| compound | symmetry | case | functional | remark | result |
|---|---|---|---|---|---|
| HfSeTe | Pm | sheet, 2 layers | r2SCAN+D3(BJ) | - | electron work function 4.96 eV |
| Sr2CaMg3 | P4/mmm | - | DFT-PBEsol | - | B0 22 GPa |
| Ta5NbW6 (0 0 1) surface | No. 71 | 20.4 Å thick | DFT-HSE06 | - | calculated electronic band gap 0.00 eV |
| HfCoNiSi3 | No. 160 | - | AM05 | - | DOS within ~0.4 eV of EF 0.392 states/eV per atom |
| Pt2AuSn6 (10-10) surface | No. 162 | 11.5 Å thick | DFT-PBEsol | - | surface energy γ 0.99 J/m^2 |
| Cu2GeS2Se (0 1 0) surface | No. 44 | 22.4 Å thick | DFT-HSE06 | doubtful: it includes the strain energy of another functional's geometry | surface energy γ 0.30 J/m^2 |
| BaFe2P2O8 | No. 148 | - | GAM | doubtful: it includes the strain energy of another functional's geometry | formation enthalpy -1.98 eV atom⁻¹ |
| La6Te3SeS2 | C2/m | - | PET-MAD-S 1.6 (machine-learned potential) | - | formation enthalpy -2.11 eV atom⁻¹ |